α-Al$_{2}$O$_{3}$, C substituting for Al next to the Al vacancy, charge state +2, slightly distorted from C3 to C1 symmetry by RPBE at r2SCAN's lattice (remark: the ground state's spin is unsure) => average C–O bond length over 3 bonds to the defect C 1.296 Å